DFT results

amorphous indium zinc oxide with an atomic In:Zn ratio of 1:1, O atom (bonded to 2 In and 2 Zn; 3.89 Å from the defect) at interstitial H (charge -1; as a hydroxyl; nearest metals Zn at 2.6 Å, Zn at 2.6 Å, In at 2.7 Å, In at 2.7 Å and Zn at 3.0 Å) by DFT-r2SCAN (remark: not checked against measurements; a learned potential made the glass; it may ionize in a larger cell; metals trap two of the electrons, and in HSE06 such forms are almost never as stable as charge +1; includes a lasting rearrangement of the glass; without the cell's charged background, about 0.2 eV higher per unit of positive charge; with the core hole its sign may differ) → initial-state O 1s binding energy relative to the average for oxygen in the defect-free film 0.05 eV, initial-state contribution to the O 1s binding energy shift, referenced to the same atom with no defect present -0.03 eV
amorphous indium zinc oxide with an atomic In:Zn ratio of 1:5, O atom (bonded to 4 Zn; 3.45 Å from the defect) at an O vacancy (charge +2; the missing O was bonded to 1 In and 3 Zn; nearest metals Zn at 2.0 Å, Zn at 2.2 Å, Zn at 2.5 Å, In at 2.6 Å and In at 3.3 Å) by DFT-r2SCAN (remark: not checked against measurements; a learned potential made the glass; without the cell's charged background, about 0.2 eV higher per unit of positive charge; with the core hole its sign may differ) → initial-state O 1s binding energy relative to the average for oxygen in the defect-free film 0.48 eV, initial-state contribution to the O 1s binding energy shift, referenced to the same atom with no defect present 0.06 eV
amorphous InGaZnO_x (In/Ga/Zn molar ratio 2/1/3), O atom (bonded to 1 In, 1 Ga and 1 Zn; 3.07 Å from the defect) at an O vacancy (charge +2; the missing O was bonded to 2 Ga and 2 Zn; nearest metals Ga at 2.1 Å, Zn at 2.2 Å, Zn at 2.4 Å, Ga at 2.4 Å and Zn at 3.2 Å) by DFT-r2SCAN (remark: not checked against measurements; a learned potential made the glass; without the cell's charged background, about 0.2 eV higher per unit of positive charge; with the core hole its sign may differ) → initial-state O 1s binding energy relative to the average for oxygen in the defect-free film 0.35 eV, initial-state contribution to the O 1s binding energy shift, referenced to the same atom with no defect present 0.37 eV
amorphous In-Zn oxide (In:Zn = 5:1), O atom (bonded to 4 In; 3.22 Å from the defect) at an O vacancy (charge +2; the missing O was bonded to 3 In; nearest metals In at 2.3 Å, In at 2.5 Å, In at 3.2 Å, In at 3.6 Å and In at 3.7 Å) by DFT-r2SCAN (remark: not checked against measurements; a learned potential made the glass; includes a lasting rearrangement of the glass; without the cell's charged background, about 0.2 eV higher per unit of positive charge; with the core hole its sign may differ) → initial-state O 1s binding energy relative to the average for oxygen in the defect-free film -0.21 eV, initial-state contribution to the O 1s binding energy shift, referenced to the same atom with no defect present 0.01 eV
a-Ga₂O₃, O atom (bonded to 3 Ga; 3.39 Å from the defect) at interstitial H (charge -1; as a hydroxyl; nearest metals Ga at 2.4 Å, Ga at 2.5 Å, Ga at 2.8 Å, Ga at 3.0 Å and Ga at 3.0 Å) by DFT-r2SCAN (remark: not checked against measurements; a learned potential made the glass; metals trap two of the electrons; includes a lasting rearrangement of the glass; without the cell's charged background, about 0.2 eV higher per unit of positive charge; with the core hole its sign may differ) → initial-state O 1s binding energy relative to the average for oxygen in the defect-free film 0.96 eV, initial-state contribution to the O 1s binding energy shift, referenced to the same atom with no defect present 0.78 eV
amorphous In2O3, O atom (bonded to 4 In; 3.89 Å from the defect) at an O vacancy holding one H (charge +1; as H on metal; the missing O was bonded to 4 In; nearest metals In at 1.9 Å, In at 2.2 Å, In at 2.2 Å, In at 2.7 Å and In at 3.4 Å) by DFT-r2SCAN (remark: not checked against measurements; a learned potential made the glass; without the cell's charged background, about 0.2 eV higher per unit of positive charge; with the core hole its sign may differ) → initial-state O 1s binding energy relative to the average for oxygen in the defect-free film -0.28 eV, initial-state contribution to the O 1s binding energy shift, referenced to the same atom with no defect present -0.03 eV
amorphous In-Ga-Zn oxide (In:Ga:Zn = 1:2:1), O atom (bonded to 2 Ga and 1 Zn; 2.90 Å from the defect) at an O vacancy holding one H (charge +1; as H on metal; the missing O was bonded to 2 In and 1 Ga; nearest metals Ga at 1.9 Å, In at 2.3 Å, In at 2.3 Å, Zn at 3.0 Å and In at 3.7 Å) by DFT-r2SCAN (remark: not checked against measurements; a learned potential made the glass; without the cell's charged background, about 0.2 eV higher per unit of positive charge; with the core hole its sign may differ) → initial-state O 1s binding energy relative to the average for oxygen in the defect-free film -0.20 eV, initial-state contribution to the O 1s binding energy shift, referenced to the same atom with no defect present 0.11 eV
amorphous InGaZnO_x (In/Ga/Zn molar ratio 2/1/2), O atom (bonded to 2 Ga and 1 Zn; 2.67 Å from the defect) at an O vacancy (charge 0; the missing O was bonded to 1 In, 1 Ga and 1 Zn; nearest metals Ga at 1.6 Å, In at 1.6 Å, Zn at 2.0 Å, In at 3.3 Å and Zn at 3.4 Å) by DFT-r2SCAN (remark: not checked against measurements; a learned potential made the glass; with the core hole its sign may differ) → initial-state O 1s binding energy relative to the average for oxygen in the defect-free film 0.28 eV, initial-state contribution to the O 1s binding energy shift, referenced to the same atom with no defect present -0.13 eV
amorphous indium gallium oxide with an atomic In:Ga ratio of 1:1, O atom (bonded to 3 In; 3.13 Å from the defect) at interstitial H (charge +1; as a hydroxyl; nearest metals Ga at 2.3 Å, Ga at 2.4 Å, Ga at 2.7 Å, Ga at 2.8 Å and In at 2.9 Å) by DFT-r2SCAN (remark: not checked against measurements; a learned potential made the glass; without the cell's charged background, about 0.2 eV higher per unit of positive charge; with the core hole its sign may differ) → initial-state O 1s binding energy relative to the average for oxygen in the defect-free film -0.24 eV, initial-state contribution to the O 1s binding energy shift, referenced to the same atom with no defect present 0.05 eV
amorphous indium gallium oxide with an atomic In:Ga ratio of 1:5, O atom (bonded to 1 In and 2 Ga; 3.67 Å from the defect) at an O vacancy holding one H (charge +1; as H on metal; the missing O was bonded to 1 In and 2 Ga; nearest metals Ga at 1.6 Å, In at 2.3 Å, Ga at 2.7 Å, Ga at 2.9 Å and Ga at 3.2 Å) by DFT-r2SCAN (remark: not checked against measurements; a learned potential made the glass; includes a lasting rearrangement of the glass; without the cell's charged background, about 0.2 eV higher per unit of positive charge; with the core hole its sign may differ) → initial-state O 1s binding energy relative to the average for oxygen in the defect-free film 0.07 eV, initial-state contribution to the O 1s binding energy shift, referenced to the same atom with no defect present 0.35 eV
amorphous gallium zinc oxide with an atomic Ga:Zn ratio of 5:1, O atom (bonded to 2 Ga and 1 Zn; 3.01 Å from the defect) at an O vacancy (charge 0; the missing O was bonded to 3 Ga; nearest metals Ga at 1.5 Å, Ga at 1.6 Å, Ga at 2.1 Å, Ga at 3.6 Å and Ga at 3.7 Å) by DFT-r2SCAN (remark: not checked against measurements; a learned potential made the glass; with the core hole its sign may differ) → initial-state O 1s binding energy relative to the average for oxygen in the defect-free film -0.10 eV, initial-state contribution to the O 1s binding energy shift, referenced to the same atom with no defect present -0.19 eV
amorphous gallium zinc oxide with an atomic Ga:Zn ratio of 2:1, O atom (bonded to 2 Ga and 1 Zn; to 2 Ga and 2 Zn without the defect; 2.50 Å from the defect) at an O vacancy (charge +2; the missing O was bonded to 2 Ga and 1 Zn; nearest metals Ga at 2.0 Å, Ga at 2.3 Å, Zn at 2.5 Å, Ga at 3.1 Å and Ga at 3.4 Å) by DFT-r2SCAN (remark: not checked against measurements; a learned potential made the glass; includes a lasting rearrangement of the glass; without the cell's charged background, about 0.2 eV higher per unit of positive charge; with the core hole its sign may differ) → initial-state O 1s binding energy relative to the average for oxygen in the defect-free film 0.61 eV, initial-state contribution to the O 1s binding energy shift, referenced to the same atom with no defect present -0.02 eV
amorphous InGaZnO4, O atom (bonded to 1 Ga and 3 Zn; 3.96 Å from the defect) at an O vacancy with one H 3.5 Å away (charge -1; as H on metal; the missing O was bonded to 3 In and 1 Ga; the metals nearest to the vacant site are In at 1.6 Å, In at 1.8 Å, In at 2.2 Å, Zn at 3.5 Å and Ga at 3.6 Å) by DFT-r2SCAN (remark: not checked against measurements; a learned potential made the glass; metals trap two of the electrons, and in HSE06 such forms are almost never as stable as charge +1; without the cell's charged background, about 0.2 eV higher per unit of positive charge; with the core hole its sign may differ) → initial-state O 1s binding energy relative to the average for oxygen in the defect-free film 0.01 eV, initial-state contribution to the O 1s binding energy shift, referenced to the same atom with no defect present -0.07 eV
amorphous indium gallium oxide with an atomic In:Ga ratio of 3:1, O atom (bonded to 3 In and 1 Ga; 2.94 Å from the defect) at an O vacancy (charge 0; the missing O was bonded to 2 In and 1 Ga; nearest metals In at 1.6 Å, Ga at 1.6 Å, In at 2.3 Å, In at 3.2 Å and Ga at 3.5 Å) by DFT-r2SCAN (remark: not checked against measurements; a learned potential made the glass; with the core hole its sign may differ) → initial-state O 1s binding energy relative to the average for oxygen in the defect-free film -0.12 eV, initial-state contribution to the O 1s binding energy shift, referenced to the same atom with no defect present -0.04 eV
amorphous indium zinc oxide with an atomic In:Zn ratio of 2:1, O atom (bonded to 3 In; 3.38 Å from the defect) at an O vacancy (charge 0; the missing O was bonded to 4 In; nearest metals In at 1.4 Å, In at 2.0 Å, In at 2.4 Å, In at 2.8 Å and Zn at 3.7 Å) by DFT-r2SCAN (remark: not checked against measurements; a learned potential made the glass; with the core hole its sign may differ) → initial-state O 1s binding energy relative to the average for oxygen in the defect-free film 0.32 eV, initial-state contribution to the O 1s binding energy shift, referenced to the same atom with no defect present 0.15 eV
amorphous InGaZnO_x (In/Ga/Zn molar ratio 1/1/2), O atom (bonded to 1 Ga and 2 Zn; 2.84 Å from the defect) at an O vacancy holding two H (charge 0; as two H on metals; the missing O was bonded to 1 Ga and 2 Zn; nearest metals Ga at 1.9 Å, Zn at 1.9 Å, Zn at 2.1 Å, Zn at 3.1 Å and Ga at 3.3 Å) by DFT-r2SCAN (remark: not checked against measurements; a learned potential made the glass; with the core hole its sign may differ) → initial-state O 1s binding energy relative to the average for oxygen in the defect-free film -0.33 eV, initial-state contribution to the O 1s binding energy shift, referenced to the same atom with no defect present 0.01 eV